Calculated properties

According to HSE06, monoclinic CuBiO$_{2}$ (010) [C2/m] (film thickness 9.0 Å) has an electron affinity of 2.91 eV.

According to r2SCAN+D3(BJ), willemite (zinc silicate) has an electron effective mass of 0.39 m_e.